Within r2SCAN+rVV10, RuPd2O6 in P-31m is found to have a calculated bandgap energy of 0.0 eV. the (101̄0) rhombohedral LaAuS₂ surface in #166 (7.7 Å thick film) was studied in PBEsol+D3(BJ), where its ionization energy equals 4.3 eV. the (112̄0) rhombohedral LaYS₂ surface in #166 (5.9 Å thick film) was studied in MS-PBEl, where its work function equals 2.1 eV. The (100) surface of Ba2TbNbO6 in I4/m (5.9 Å film) was studied in HSE, where its magnetization M equals 0.6 μB per atom.